compound	symmetry	method	remark	result
RbLi₂InBr₆	R-3	HLE16	-	electron band mass 1.87 mₑ
CdIr₂Ge₂	I4/mmm	PBEsol	without LO-TO splitting	top zone-centre optical mode 336 cm-1
ScZrRuRh	F-43m	MS-B86bl	-	enthalpy of formation -0.82 eV/atom
TaRu2Ag	I-4m2	PBEsol	doubtful	electrical resistivity at 300 K 101.9 μΩ·cm